We ran r²SCAN on cubic CaSn3Se4 (Pm-3m) and found that its density ρ is 5.461 g/cm^3, its average nearest-neighbor distance is 3.002 angstrom, its lattice parameter a is 6.005 angstrom, its mean nearest-neighbour (NN) distance of tin for a coordination number of 6 is 3.002 angstrom and its mean nearest-neighbour (NN) distance of calcium for a coordination number of 6 is 3.002 angstrom.
When rhombohedral CoNi (R-3m) is calculated with r²SCAN, the density ρ is 9.221 g/cm^3, the average nearest-neighbor distance is 2.452 angstrom, the lattice parameter a is 2.452 angstrom, the c is 12.21 angstrom and the mean distance between the cobalt site and the 12 closest atoms is 2.465 angstrom.
We ran r²SCAN on hexagonal Ca3BAsO3 (P6_3/mmc) and found that its density ρ is 3.125 g/cm^3, its average nearest-neighbor distance is 1.966 angstrom, its lattice parameter a is 5.072 angstrom, its c is 12.12 angstrom and its mean distance between the arsenic site and the 8 closest atoms is 3.154 angstrom.
When monoclinic PbB2SeS3 (C2) is calculated with r²SCAN, the density ρ is 4.763 g/cm^3, the average nearest-neighbor distance is 2.115 angstrom, the lattice parameter a is 5.254 angstrom, the lattice parameter b is 10.40 angstrom, the c is 5.718 angstrom and the lattice angle β of the conventional cell is 115.6 °.
We ran r²SCAN on tetragonal La2CuAl7 (P4mm) and found that its density ρ is 4.325 g/cm^3, its average nearest-neighbor distance is 2.675 angstrom, its lattice parameter a is 4.317 angstrom, its c is 10.93 angstrom and its mean distance between the copper site and the 5 closest atoms is 2.476 angstrom.
When tetragonal TaPd6Al (P4/mmm) is calculated with r²SCAN, the density ρ is 11.83 g/cm^3, the average nearest-neighbor distance is 2.750 angstrom, the lattice parameter a is 3.905 angstrom, the c is 7.787 angstrom and the mean distance between the palladium site and the 12 closest atoms is 2.759 angstrom.
We ran r2SCAN+D3(BJ) on triclinic AuOCl (P-1) and found that its density ρ is 7.505 g/cm^3, its average nearest-neighbor distance is 2.095 angstrom, its lattice parameter a is 3.934 angstrom, its lattice parameter b is 4.865 angstrom, its c is 5.762 angstrom and its mean distance between the oxygen site and the 3 closest atoms is 2.313 angstrom.
We ran r²SCAN on tetragonal YPt2Zn (I4/mmm) and found that its density ρ is 12.96 g/cm^3, its average nearest-neighbor distance is 2.874 angstrom, its lattice parameter a is 4.237 angstrom, its c is 7.771 angstrom and its mean distance between the zinc site and the 12 closest atoms is 2.915 angstrom.
We ran r²SCAN on Nb2Au3 (Immm) and found that its density ρ is 14.84 g/cm^3, its average nearest-neighbor distance is 2.840 angstrom, its lattice parameter a is 2.925 angstrom, its lattice parameter b is 4.141 angstrom, its c is 14.35 angstrom and its mean distance between the gold site and the 12 closest atoms is 2.910 angstrom.
We ran GGA-PBEsol on trigonal In2BP2Sb (P3m1) and found that its density ρ is 5.083 g/cm^3, its average nearest-neighbor distance is 2.387 angstrom, its lattice parameter a is 3.951 angstrom, its c is 10.25 angstrom and its mean distance between the boron site and the 4 closest atoms is 2.315 angstrom.
When monoclinic Ba9Te2Se (C2/m) is calculated with GGA-PBEsol, the density ρ is 4.095 g/cm^3, the average nearest-neighbor distance is 3.587 angstrom, the lattice parameter a is 7.884 angstrom, the lattice parameter b is 13.65 angstrom, the c is 12.12 angstrom and the lattice angle β of the conventional cell is 102.5 °.
We ran r²SCAN on Mg2Zn3S2Se3 (R3m) and found that its density ρ is 3.985 g/cm^3, its average nearest-neighbor distance is 2.425 angstrom, its lattice parameter a is 4.003 angstrom, its c is 49.18 angstrom and its mean distance between the magnesium site and the 4 closest atoms is 2.486 angstrom.
We ran r²SCAN on WMoIrRh (Pmmm) and found that its density ρ is 16.25 g/cm^3, its average nearest-neighbor distance is 2.745 angstrom, its lattice parameter a is 3.877 angstrom, its lattice parameter b is 3.888 angstrom, its c is 3.897 angstrom and its mean distance between the rhodium site and the 12 closest atoms is 2.749 angstrom.
We ran r²SCAN on MgCdSn2O6 (R3) and found that its density ρ is 6.589 g/cm^3, its average nearest-neighbor distance is 2.060 angstrom, its lattice parameter a is 5.391 angstrom, its c is 14.12 angstrom and its mean distance between the magnesium site and the 6 closest atoms is 2.123 angstrom.
We ran r²SCAN on Be3HgTe4 (P-43m) (+3% biaxial strain in the (110) plane) and found that its density ρ is 5.741 g/cm^3, its average nearest-neighbor distance is 2.538 angstrom, its shortest Hg–X distance (X in the first shell) is 2.782 angstrom, its longest Hg–X distance (X = first-shell neighbor) is 2.787 angstrom and its out-of-plane strain ε⊥ for the (110) orientation is -1.778 %.
When monoclinic SrCaPt2Ga (C2) is calculated with r²SCAN, the density ρ is 8.696 g/cm^3, the average nearest-neighbor distance is 2.784 angstrom, the mean nearest-neighbour (NN) distance of calcium for a coordination number of 15 is 3.406 angstrom and the mean nearest-neighbour (NN) distance of strontium for a coordination number of 15 is 3.405 angstrom.
We ran r²SCAN on monoclinic GaAlBiSb (Cc) and found that its density ρ is 5.800 g/cm^3, its average nearest-neighbor distance is 2.688 angstrom, its lattice parameter a is 8.848 angstrom, its lattice parameter b is 8.848 angstrom, its c is 7.658 angstrom and its lattice angle β of the conventional cell is 125.3 °.
We ran r²SCAN on hexagonal NbIrLi (P-62m) and found that its density ρ is 10.97 g/cm^3, its average nearest-neighbor distance is 2.621 angstrom, its lattice parameter a is 7.351 angstrom, its c is 2.833 angstrom and its mean distance between the lithium site and the 12 closest atoms is 2.764 angstrom.
When AlHfTaO6 (P42nm) is calculated with r²SCAN, the density ρ is 8.080 g/cm^3, the average nearest-neighbor distance is 1.947 angstrom, the lattice parameter a is 4.659 angstrom, the c is 9.133 angstrom and the mean distance between the aluminum site and the 6 closest atoms is 1.931 angstrom.
We ran r²SCAN on L12 TaRh3 (Pm-3m) (uniaxially strained by -3.6% along [110]) and found that its density ρ is 14.37 g/cm^3, its average nearest-neighbor distance is 2.634 angstrom, its shortest Rh–X distance (X in the first shell) is 2.634 angstrom, its longest Rh–X distance (X = first-shell neighbor) is 2.740 angstrom and its average Poisson strain is 0.893 %.
We ran r²SCAN on tetragonal Ag2CuSbSe4 (I-4) and found that its density ρ is 5.765 g/cm^3, its average nearest-neighbor distance is 2.479 angstrom, its lattice parameter a is 6.024 angstrom, its c is 11.38 angstrom and its mean distance between the antimony site and the 4 closest atoms is 2.559 angstrom.
We ran r²SCAN on AuPdAgIn (Pmmm) and found that its density ρ is 12.53 g/cm^3, its average nearest-neighbor distance is 2.853 angstrom, its lattice parameter a is 3.908 angstrom, its lattice parameter b is 4.157 angstrom, its c is 4.291 angstrom and its mean distance between the gold site and the 12 closest atoms is 2.914 angstrom.
When tetragonal Zn2GeSiSb4 (I-42m) is calculated with r²SCAN, the density ρ is 5.335 g/cm^3, the average nearest-neighbor distance is 2.616 angstrom, the lattice parameter a is 6.065 angstrom, the c is 12.16 angstrom and the mean distance between the antimony site and the 4 closest atoms is 2.629 angstrom.
When trigonal SrLuPt2Ga2 (P-3m1) is calculated with r²SCAN, the density ρ is 10.22 g/cm^3, the average nearest-neighbor distance is 2.753 angstrom, the lattice parameter a is 4.402 angstrom, the c is 7.665 angstrom and the mean distance between the lutetium site and the 12 closest atoms is 2.980 angstrom.
We ran r²SCAN on orthorhombic BaAgO2 (Cmcm) and found that its density ρ is 6.407 g/cm^3, its average nearest-neighbor distance is 2.323 angstrom, its lattice parameter a is 6.035 angstrom, its lattice parameter b is 9.171 angstrom, its c is 5.192 angstrom and its mean distance between the silver site and the 4 closest atoms is 2.187 angstrom.
In the lab, Li3As (P63/mmc) shows a density of 2.42 g/cm³ (hexagonal, calculated density) and a = 4.396, c = 7.826 Å (hexagonal). When hexagonal Li3As (P6_3/mmc) is calculated with GGA-PBEsol, the density ρ is 2.533 g/cm^3, the average nearest-neighbor distance is 2.527 angstrom, the lattice parameter a is 4.330 angstrom, the c is 7.731 angstrom and the mean nearest-neighbour (NN) distance of arsenic for a coordination number of 11 is 2.684 angstrom.
We ran r²SCAN on tetragonal ScPdIn2 (P4/mmm) and found that its density ρ is 7.971 g/cm^3, its average nearest-neighbor distance is 2.899 angstrom, its lattice parameter a is 3.276 angstrom, its c is 7.394 angstrom and its mean distance between the scandium site and the 12 closest atoms is 3.164 angstrom.
We ran r2SCAN+D3(BJ) on rhombohedral Cu2TeF6 (R-3) and found that its density ρ is 5.686 g/cm^3, its average nearest-neighbor distance is 2.049 angstrom, its lattice parameter a is 6.124 angstrom, its c is 9.947 angstrom and its mean radius of the first coordination shell around the fluorine site is 2.035 angstrom.
When orthorhombic GePtO4 (Cmmm) is calculated with r²SCAN, the density ρ is 9.012 g/cm^3, the average nearest-neighbor distance is 1.912 angstrom, the lattice parameter a is 6.339 angstrom, the lattice parameter b is 6.350 angstrom, the c is 3.037 angstrom and the mean distance between the germanium site and the 6 closest atoms is 1.906 angstrom.
We ran r²SCAN on tetragonal MgHg4O5 (I4/m) and found that its density ρ is 11.00 g/cm^3, its average nearest-neighbor distance is 2.199 angstrom, its lattice parameter a is 7.794 angstrom, its c is 4.507 angstrom and its mean distance between the mercury site and the 6 closest atoms is 2.479 angstrom.
When hexagonal SrHOBr (P6_3mc) is calculated with r²SCAN, the density ρ is 3.801 g/cm^3, the average nearest-neighbor distance is 1.840 angstrom, the lattice parameter a is 4.194 angstrom, the c is 10.59 angstrom and the mean distance between the bromine site and the 13 closest atoms is 3.313 angstrom.
When trigonal TaNbS2 (P-31m) is calculated with r²SCAN, the density ρ is 9.090 g/cm^3, the average nearest-neighbor distance is 2.516 angstrom, the lattice parameter a is 5.668 angstrom, the c is 6.657 angstrom, the mean nearest-neighbour (NN) distance of niobium for a coordination number of 6 is 2.519 angstrom and the mean nearest-neighbour (NN) distance of tantalum for a coordination number of 6 is 2.517 angstrom.